Computed values

[HSE06@PBE] Bi5SbSeTe8 [P1]: computed largest energy gap near the Fermi level = 0.516 eV, computed gap between the highest occupied and lowest unoccupied levels = 0.516 eV
[DFT-HSE06] Li2In2SeS3 [C2], P incorporated on the S sublattice (P_S) (site 2 of 2), x_P = 16.7% (remark: doubtful): computed largest energy gap near the Fermi level = 1.145 eV
[DFT-r2SCAN] AlNbO4 [Pnc2], Zn incorporated on the Al sublattice (Zn_Al), 1 in every 4 substituted: computed largest energy gap near the Fermi level = 3.159 eV, computed gap between the highest occupied and lowest unoccupied levels = 0.326 eV
[r²SCANh] ordered Hf0.25Ti0.75O2 [Cmmm], neutral Hf-on-Ti antisite (Hf_Ti) (site 1 of 2), 24-atom supercell: computed largest energy gap near the Fermi level = 3.459 eV, computed gap between the highest occupied and lowest unoccupied levels = 3.459 eV
[DFT-PBE] MgZn2S2Se [P3m1], under +1.5% of biaxial strain in the (0001) plane (on the ordered crystal's own axes): computed largest energy gap near the Fermi level = 1.573 eV, computed gap between the highest occupied and lowest unoccupied levels = 1.573 eV
[PBE0@PBE] W3S4Se2 [P3m1], neutral Se interstitial, 36-atom cell: computed largest energy gap near the Fermi level = 1.397 eV, computed gap between the highest occupied and lowest unoccupied levels = 1.397 eV
[rSCAN] ordered Si0.5Ge2.5N4 [Pm], neutral Ge vacancy (V_Ge) (site 1 of 5), 28-atom supercell: computed largest energy gap near the Fermi level = 1.562 eV, computed gap between the highest occupied and lowest unoccupied levels = 0.000 eV
[HSE06@PBE] Ba2LaTaO6 [R-3]: computed largest energy gap near the Fermi level = 5.364 eV, computed gap between the highest occupied and lowest unoccupied levels = 5.364 eV